Calculated properties

* AlB3N3P (Amm2): r2SCAN meta-GGA formation energy from the elements -0.44 eV atom⁻¹
* Zr-Ir-Cu-Al compound ZrIrCuAl (P-43m): PET-OMat-S (machine-learned potential) formation energy from the elements -0.61 eV atom⁻¹